- LaGa3O3 (P-3): DFT (r2SCAN) magnetic moment 0.00 μB per atom
- BaHf(BO<sub>3</sub>)<sub>2</sub> (R-3c): PBE0 calculated E<sub>g</sub> 7.47 eV